- Fe₃Mn (P6̄m2, no. 187): PBEsol mass density 9.314 g/cc, mean NN distance 2.384 Å, lattice parameter a 2.436 Å, c 7.715 Å, shortest Fe nearest-neighbor distance 2.382 Å
- GeS₂Sc₂Te₂ (I4̄m2, no. 119): PBEsol mass density 4.832 g/cc, mean NN distance 2.676 Å, lattice parameter a 5.656 Å, c 10.35 Å, mean Sc-site bond distance (CN = 6) 2.783 Å
- anatase O₂Ti, at a pressure of 10 GPa: PBE mass density 3.990 g/cc, mean NN distance 1.921 Å, shortest Ti nearest-neighbor distance 1.921 Å [measured: O2Ti (anatase, I41/amd) at ambient pressure: density = 3.84 g/cm³]
- C₂ScTa (P6₃/mmc, no. 194): PBEsol mass density 9.083 g/cc, mean NN distance 2.234 Å, lattice parameter a 3.199 Å, c 10.31 Å, mean C-site bond distance (CN = 6) 2.253 Å